DFT results

compound	symmetry	system	measured	theory	remark	result
Ti2Nb3Ge3	#193	-	-	HSE06	-	density of electronic states g(E) within roughly 0.4 eV on either side of the Fermi level 0.667 states/eV per atom
Ti3Mo2Al	P4/mmm	-	-	PBEsol	-	density of electronic states g(E) within roughly 0.4 eV on either side of the Fermi level 1.018 states/eV per atom
Ca2TiPd3Sb4	#21	point defect Sn_Sb (site 1 of 3), 1-in-12 replacement	-	PBEsol	doubtful	total spin moment ms of the cell 0.529 μ_B
Fe8Sn	I4/mmm	(001) surface, 7.1 Å film	-	HSE06	-	WF 4.40 eV
Mo2SSe2Te	-	point defect Br_S in a sheet, dopant: Br, 25%	-	LDA	doubtful: the moment doesn't fit the electron count, so bands are partly filled on this k-mesh	total spin moment ms of the cell 0.604 μ_B; maximum local spin moment 0.194 μ_B
Li2ZnSiS4	#82	(100) surface plane, 13.8 Å thin film	bulk Li2ZnSiS4 (orthorhombic): band gap 3.9 eV	HISS	-	calculated bandgap 4.43 eV
Hf3TiS2Se6	#156	point defect As_Se (site 4 of 6), 1-in-18 replacement	-	TASK	-	calculated occupied-unoccupied gap 0.000 eV
SrLaPd2As2	P-3m1	K substituting for Sr, 1 in 4	-	PBEsol	-	substitution energy 2.01 eV